Computed values

CuO (Cccm) was studied in HSE06, where its largest site-resolved magnetic moment equals 0.70 μB, its μ0M equals 0.00 T and its ferromagnetic stabilization energy relative to the lowest competing magnetic order equals -40 meV per magnetic atom. In experiments on CuO (C2/c), the ordered moment is 0.6 μB (for Cu, approximate).

Cu4IrO4 (Immm) was studied in r2SCAN (remark: the magnetic order is undecided), where its largest site-resolved magnetic moment equals 0.28 μB, its μ0M equals 0.10 T and its abs(P(EF)) equals 68 %.

MnAuSi2 (P21/m) was studied in r2SCAN, where its largest site-resolved magnetic moment equals 2.47 μB, its μ0M equals 0.00 T, its abs(P(EF)) equals 0.00 % and its ferromagnetic stabilization energy relative to the lowest competing magnetic order equals -63 meV per magnetic atom.

Li2FeF4 (C2) was studied in r2SCAN+U, where its largest site-resolved magnetic moment equals 3.44 μB, its μ0M equals 0.00 T and its ferromagnetic stabilization energy relative to the lowest competing magnetic order equals -3 meV per magnetic atom.